According to HISS, LuGeS in P4/nmm has a computed VBM–CBM gap of 0.0 eV.
At the r²SCAN+D3(BJ)-ATM level, GaAlSe5 in I-4 (P = 1 GPa) (remark: without LO-TO splitting) shows a maximum zone-center phonon frequency (no LO-TO splitting) of 390 cm-1.
At the PET-MAD-S 1.6 (machine-learned potential) level, Hg3S2Se in P63mc shows a volume of 27 Å³ per atom.
At the PBEsol level, Al4Ru5IrMo2 in I4/mmm shows a bulk modulus of 252 GPa.
At the PET-OMat-S (machine-learned potential) level, GaIr3Sc2 in R-3m shows a heat of formation of -0.8 eV/atom.
At the PBEsol level, GaInSSe2 in Cc (ε_biax = -1.5% in the (010) plane) shows an elastic strain energy of 2.500 meV per atom and an average in-plane stress (tensile positive) of -1.079 GPa.
According to PBEsol, ordered Sc0.25Ga0.25Al0.5N in P3m1 (under uniaxial strain of -0.5% in the [0001] direction) has a volume of 12 Å³ per atom.
According to r²SCAN, MoHgO4 in C2/c (ε_biax = -1.2% in the (100) plane) has an elastic strain energy of 1.120 meV per atom and an average in-plane stress (tensile positive) of -1.113 GPa.
At the r²SCAN-L level, ordered Mg0.25Zn0.75Se in P-43m shows a heat of formation of -0.9 eV/atom.
According to r²SCAN, CuAgSb in P4/nmm has a lattice parameter a of 4.203 Å, a c lattice constant of 6.381 Å, a density ρ of 8.638 g/cm^3, an average nearest-neighbor distance of 2.742 Å and an avg. distance from Cu to its 12 NNs of 2.819 Å.
According to r²SCAN, MnPd3O6 in Cmmm has a computed VBM–CBM gap of 0.0 eV.
At the PBEsol level, CdAg2SiS4 in I-42m shows a bulk modulus of 69 GPa.
At the r²SCAN level, InAg2Au2 in C2/m shows a room-temperature resistivity of 7 μΩ cm.
At the WC level, TiS in P63/mmc shows a mean density of states in a window of roughly ±0.2 eV centred on EF of 0.641 states/eV per atom and an average band velocity magnitude at EF of 2.720 10⁵ m/s.
At the HSE06 level, LuSbSe in I4/mmm (remark: without LO-TO splitting) shows a maximum zone-center phonon frequency (no LO-TO splitting) of 170 cm-1.
At the PBEsol level, WBaAs3 in C2/m shows a bulk modulus of 44 GPa.